Simulation summary

Calculations on Ca₃Si₂P₄ [No. 14] with r2SCAN yield a crystallographic density Dx of 2.53 g/cm³, a formation energy with respect to competing phases of -67 meV/atom and a cohesive energy Ec of 4.28 eV/atom.
With r²SCAN+rVV10, we obtain for Sr₂HgZn₂(PO₄)₂(TeO₃)₂ [No. 14] a crystallographic density Dx of 5.28 g/cm³, a formation energy with respect to competing phases of 12 meV/atom and a cohesive energy Ec of 4.73 eV/atom.